Calculated properties

Pb2ZrTiO6 [Amm2, no. 38], neutral oxygen vacancy (next to 2 Ti), 30-atom host supercell, chemical potentials taken from the elemental phases
functional: WC
remark: doubtful: it includes the strain energy of another functional's geometry
energy of formation: 4.93 eV

SrCaF4 [P4/mmm, no. 123], neutral calcium vacancy, 48-atom host supercell, chemical potentials taken from the elemental phases
functional: DFT-r2SCAN
energy of formation: 15.06 eV

Sb4Se3Te3 [P-1, no. 2], neutral tellurium vacancy (6-fold site), 30-atom host supercell, chemical potentials taken from the elemental phases
functional: PBE+D3(BJ)
energy of formation: 1.61 eV

B6P [R-3m], neutral B interstitial, 28-atom cell, P-rich
functional: PET-OMat-S (machine-learned potential)
energy of formation: 4.28 eV

HfSSe [P2/m, no. 10], neutral antisite sulfur on the selenium sublattice, 24-atom host supercell, chemical potentials taken from the elemental phases
functional: PET-OMat-S+D3(BJ) (machine-learned potential)
energy of formation: -0.55 eV

OsPt4 [R-3m], neutral Os vacancy, 35-atom cell, Pt-rich
functional: DFT-PBEsol
energy of formation: 1.42 eV

Si2CGe [P6_3mc, no. 186], neutral silicon vacancy (3-fold site), 32-atom host supercell, chemical potentials taken from the elemental phases
functional: PBEsol+D3
remark: doubtful: it includes the strain energy of another functional's geometry
energy of formation: -0.87 eV

GaAl2PAs2 [P3m1, no. 156], neutral arsenic vacancy (next to 1 Al and 3 Ga), 24-atom host supercell, chemical potentials taken from the elemental phases
functional: PET-OMat-S (machine-learned potential)
energy of formation: 3.04 eV

3R-WS2 [R3m], neutral S-on-W antisite, 36-atom cell, W-rich
functional: PBE+D3(BJ)
energy of formation: 7.16 eV

CuAgIn2S4 [P-4m2, no. 115], neutral indium vacancy, 32-atom host supercell, chemical potentials taken from the elemental phases
functional: DFT (LDA)
remark: doubtful: it includes the strain energy of another functional's geometry
energy of formation: 3.69 eV

HfTiSi4 [P2_1/m, no. 11], neutral hafnium vacancy, 24-atom host supercell, chemical potentials taken from the elemental phases
functional: DFT-PBEsol
energy of formation: 3.38 eV

CaZn5O6 [P3m1, no. 156], neutral oxygen vacancy (site 2 of 6), 36-atom host supercell, chemical potentials taken from the elemental phases
functional: MACE-MPA-0+D3(BJ) (machine-learned potential)
energy of formation: 4.46 eV